Simulation summary

As measured, Si3N4 (γ, spinel, Fd-3m) has a band gap of 5.05 eV (direct).
Q: What does HSE06 give for beta-Si3N4 (space group P63/m)?
A: The theoretical VBM–CBM gap is 5.8 eV.

Q: What does r2SCAN give for orthorhombic MnMo₃N₂ (space group Imm2)?
A: The net magnetization is 0.5 μ_B/atom.

Task: estimate the r²SCAN+U+rVV10 result for BiMnF6 (space group P42/m).
Answer: V/N 12 Å3/atom

Task: estimate the PBEsol+DMFT at 600 K with a fixed double counting result for tetragonal Rh₂RuO₆ (space group P4₂/mnm) (double counting: fixed, bands: pbesol, kelvin: 600).
Answer: magnetic-ion character at the poorer band edge in DMFT, set to 0 if gapless or if a wide band determines the gap 0.00 %

Q: What does r²SCAN+rVV10 give for monoclinic Cs₂Ag₂HgAs₂ (space group C2/m)?
A: The V/N is 39 Å3/atom.

Q: What does r2SCAN give for hexagonal TaNb₃N₄ (space group P6̄m2)?
A: The mass density is 9.87 g cm⁻³, the energy above the convex hull of competing phases is 9 meV atom⁻¹, the cohesion energy is 7.14 eV per atom and the DOS at EF is 0.05 per eV per atom.

Task: estimate the r2SCAN result for VZnC (space group C2/m).
Answer: V/N 11 Å3/atom

Q: What does HSE06 give for hexagonal LiBa₃RuIrO₉ (space group P6₃mc)?
A: The theoretical direct gap Eg^dir is 1.79 eV, the mass density is 6.86 g cm⁻³ and the energy above the convex hull of competing phases is -42 meV atom⁻¹.

Q: What does r²SCAN+rVV10 give for Zr3(P2S6)2S2 (space group C2/m)?
A: The mass density is 2.79 g cm⁻³, the energy above the convex hull of competing phases is 114 meV atom⁻¹ and the cohesion energy is 4.41 eV per atom.

Q: What does r2SCAN give for monoclinic Y₄CoSi₂ (space group C2/m)?
A: The maximum local magnetic moment is 1.20 μ_B, the magnetic polarization J is 0.00 T, the magnitude of the spin polarisation of the Fermi-level density of states is 0.00 % and the ferromagnetic stabilization energy relative to the lowest competing magnetic order is -30 meV per magnetic atom.

Q: What does r2SCAN give for FeSi3 (space group Cmmm)?
A: The formation enthalpy is 0.0 eV per atom.

Q: What does r²SCANh give for tetragonal KMnTe₂ (space group I4̄m2)?
A: The V/N is 34 Å3/atom.

Task: estimate the r2SCAN result for tetragonal Sr₂SbF (space group P4/nmm).
Answer: V/N 28 Å3/atom

Q: What does r2SCAN give for Ga8Si (space group P2/c)?
A: The V/N is 20 Å3/atom.

Q: What does r2SCAN give for rhombohedral CuSc₃O₆ (space group R3) (remark: the magnetic order is undecided)?
A: The net magnetization is 0.2 μ_B/atom.

Q: What does r2SCAN give for monoclinic Sr₂TeO₅ (space group P2₁/c)?
A: The theoretical direct gap Eg^dir is 3.30 eV.

Task: estimate the PBEsol result for MnFe4Ga (space group Cmmm).
Answer: maximum local magnetic moment 2.42 μ_B, magnetic polarization J 0.59 T and magnitude of the spin polarisation of the Fermi-level density of states 13 %

Q: What does r²SCAN+rVV10 give for trigonal Mo₃O₄F₄ (space group P3m1)?
A: The shear modulus of elasticity is 28 GPa and the modulus of elasticity in tension is 71 GPa.

Task: estimate the HSE06 result for orthorhombic Ba₂Sr₂BiSbTe (space group Pmc2₁).
Answer: theoretical direct gap Eg^dir 0.41 eV

Task: estimate the r²SCAN+rVV10 result for HgCd2BeTe4 (space group Pmc21).
Answer: mass density 6.32 g cm⁻³, energy above the convex hull of competing phases 16 meV atom⁻¹ and cohesion energy 2.56 eV per atom

Task: estimate the r2SCAN result for the orthorhombic Cs₂AuBi(112) surface (space group Cmcm).
Answer: surface energy 0.2 J/m^2

Q: What does r²SCAN+rVV10 give for PtZrIrS5 (space group P21/m)?
A: The formation enthalpy is -0.9 eV per atom.

Q: What does r2SCAN give for monoclinic Rb₁₂GaGe₄NbS₁₈ (space group Cm)?
A: The clamped-ion permittivity ε∞ computed with the r2SCAN functional is 3.57.

Q: What does HSE06 give for trigonal Ni₇Mn₈O₂₄ (space group P3̄)?
A: The net magnetization is 0.2 μ_B/atom.